DFT results

Crystal & System & Method & Computed band gap [eV] \\
\hline
MgI$_{2}$ & nanosheet, uniaxial ΔL/L$_{0}$ = +1.6% along the in-plane direction orthogonal to a shortest lattice vector & HSE06@PBE & 4.55 \\